amorphous In-Ga oxide (In:Ga = 1:2), O atom (of those within 4 Å) whose 1s level changes most at an O vacancy holding one H (charge +1)
functional: r2SCAN ΔSCF
remark: not checked against measurements; a learned potential made the glass; without the cell's charged background, about 0.2 eV higher per unit of positive charge; some sites aren't minima in HSE06; some sites include a lasting rearrangement of the glass
core-level O 1s binding-energy shift (relative to its element's mean in the defect-free film, mean over the 11 sites where it's bonded to 1 In and 2 Ga): 0.23 eV

amorphous InGaZnO4 (a-InGaZnO4), O atom (neighbours Ga at 1.85 Å (which has 4 O), In at 2.12 Å (5 O), In at 2.14 Å (5 O); 3.62 Å from the defect) at an O vacancy with one H 2.4 Å away (charge -1; as H on metal; the missing O was bonded to 3 In and 1 Ga; the metals nearest to the vacant site are Ga at 1.4 Å, In at 1.9 Å, In at 2.1 Å, In at 2.5 Å and Ga at 3.4 Å)
functional: LAK ΔSCF on r2SCAN geometries
remark: not checked against measurements; a learned potential made the glass; it may ionize in a larger cell; metals trap two of the electrons, and in HSE06 such forms are almost never as stable as charge +1; without the cell's charged background, about 0.2 eV higher per unit of positive charge
core-level O 1s binding-energy shift (relative to its element's mean in the defect-free film): -0.16 eV

Ga-Zn-O in the amorphous phase (Ga:Zn at. ratio 2:1), O atom (neighbours Ga at 1.83 Å (which has 4 O), Ga at 1.90 Å (3 O), Zn at 2.09 Å (4 O); 2.79 Å from the defect) at interstitial H (charge -1; as H on metal; nearest metals Ga at 1.6 Å, Ga at 2.7 Å, Zn at 3.0 Å, Zn at 3.0 Å and Ga at 3.1 Å)
functional: LAK ΔSCF on r2SCAN geometries
remark: not checked against measurements; a learned potential made the glass; usually not the lowest form at this charge; without the cell's charged background, about 0.2 eV higher per unit of positive charge
core-level O 1s binding-energy shift (relative to its element's mean in the defect-free film): 0.03 eV

bare (0001)-oriented slab of hexagonal La2O3, O atom (bonded to C, and to La of the surface; accepting an H bond from O) of intact adsorbed hexafluoroacetylacetone (enol), coverage 0.83 per nm²
functional: PBEsol ΔSCF on r2SCAN+rVV10 geometries
remark: its lab check passed, but had no case like this; the substrate's O line converged slowly; a little less sure, as it converged slowly
core-level O 1s binding-energy shift (relative to the substrate's own line): 2.57 eV

amorphous mixed oxide of indium, gallium and zinc in the atomic proportions 4:1:1, O atom (of a hydroxyl; neighbours Ga at 1.91 Å (which has 4 O), In at 2.28 Å (5 O), In at 2.61 Å (6 O); H at 0.970 Å; 0.97 Å from the defect) at interstitial H (charge -1; as a hydroxyl; nearest metals Ga at 2.4 Å, In at 2.7 Å, In at 2.7 Å, In at 2.9 Å and In at 3.1 Å)
functional: HSE06 ΔSCF on r2SCAN geometries
remark: a learned potential made the glass; metals trap two of the electrons, and in HSE06 such forms are almost never as stable as charge +1; includes a lasting rearrangement of the glass; without the cell's charged background, about 0.2 eV higher per unit of positive charge
core-level O 1s binding-energy shift (relative to its element's mean in the defect-free film): 2.78 eV

C-type (bixbyite) In2O3(111) without adsorbates, O atom (bonded to Mo, and to In of the surface) of intact adsorbed MoO2Cl2, coverage 0.56 per nm²
functional: HSE06 ΔSCF on r2SCAN+rVV10 geometries
remark: not checked against measurements; at best metastable, as a reacted form is lower; less sure, as electrons probably drifted into a level that the hole pulls down
core-level O 1s binding-energy shift (relative to O bonded to Mo in gaseous MoO2Cl2): -1.91 eV

HfO2 (monoclinic, (001) orientation) on SiO2 (amorphous), O atom (bonded to 1 Si at 1.61 Å and 2 Hf at 2.20 to 2.21 Å; 2.4 Å from the defect's centre; 0.1 Å into the amorphous SiO2 from the interface) at an O vacancy (charge 0; 0.7 Å into the monoclinic HfO2 from the interface) in a stack
functional: PBEsol ΔSCF on HSE06 geometries
remark: atoms' shifts narrowly missed their lab check; one small model of the interface
core-level O 1s binding-energy shift (relative to the same atom without the defect): 0.29 eV
initial-state part of the O 1s shift (relative to the same atom without the defect): 0.41 eV
final-state (screening) part of the O 1s shift (relative to the same atom without the defect): -0.12 eV

In-Ga-O in the amorphous phase (In:Ga at. ratio 1:5), O atom (neighbours Ga at 1.86 Å (which has 4 O), Ga at 1.90 Å (4 O), Ga at 1.92 Å (4 O); 3.82 Å from the defect) at an O vacancy (charge +2; the missing O was bonded to 1 In and 2 Ga; nearest metals In at 1.9 Å, Ga at 2.0 Å, Ga at 2.6 Å, Ga at 2.7 Å and In at 3.3 Å)
functional: LAK ΔSCF on r2SCAN geometries
remark: not checked against measurements; a learned potential made the glass; includes a lasting rearrangement of the glass; without the cell's charged background, about 0.2 eV higher per unit of positive charge
core-level O 1s binding-energy shift (relative to its element's mean in the defect-free film): 0.94 eV

amorphous mixed oxide of indium, gallium and zinc in the atomic proportions 2:1:3, O atom (neighbours Zn at 1.88 Å (which has 3 O), In at 2.07 Å (5 O), In at 2.15 Å (5 O), Zn at 2.22 Å (5 O)), defect-free, quenched sample 3
functional: LAK ΔSCF on r2SCAN geometries
remark: not checked against measurements; a learned potential made the glass
core-level O 1s binding-energy shift (relative to its element's mean in the defect-free film): 0.21 eV

amorphous In-Ga-Zn oxide (In:Ga:Zn = 1:4:1), O atom (neighbours Ga at 1.90 Å (which has 4 O), Ga at 1.91 Å (5 O), In at 2.18 Å (5 O)), defect-free, quenched sample 5
functional: LAK ΔSCF on r2SCAN geometries
remark: not checked against measurements; a learned potential made the glass
core-level O 1s binding-energy shift (relative to its element's mean in the defect-free film): 0.30 eV

In-Zn-O in the amorphous phase (In:Zn at. ratio 5:1), O atom (neighbours In at 2.03 Å (which has 5 O), In at 2.07 Å (5 O), In at 2.13 Å (5 O); 3.86 Å from the defect) at an O vacancy with one H 2.3 Å away (charge -1; as H on metal; the missing O was bonded to 1 In and 2 Zn; the metals nearest to the vacant site are Zn at 1.5 Å, Zn at 1.6 Å, In at 1.8 Å, In at 3.0 Å and In at 3.7 Å)
functional: HSE06 ΔSCF on r2SCAN geometries
remark: not checked against measurements; a learned potential made the glass; it may ionize in a larger cell; metals trap two of the electrons, and in HSE06 such forms are almost never as stable as charge +1; without the cell's charged background, about 0.2 eV higher per unit of positive charge
core-level O 1s binding-energy shift (relative to its element's mean in the defect-free film): -0.04 eV

Ga-Zn-O in the amorphous phase (Ga:Zn at. ratio 1:5), O atom (neighbours Zn at 1.86 Å (which has 3 O), Zn at 1.99 Å (4 O), Zn at 2.05 Å (4 O), Zn at 2.08 Å (5 O); 4.0 Å from the defect) at interstitial H (charge -1; as H on metal; nearest metals Zn at 1.6 Å, Zn at 1.7 Å, Zn at 3.1 Å, Zn at 3.5 Å and Ga at 3.5 Å)
functional: HSE06 ΔSCF on r2SCAN geometries
remark: not checked against measurements; a learned potential made the glass; usually not the lowest form at this charge; includes a lasting rearrangement of the glass; without the cell's charged background, about 0.2 eV higher per unit of positive charge
core-level O 1s binding-energy shift (relative to its element's mean in the defect-free film): 0.01 eV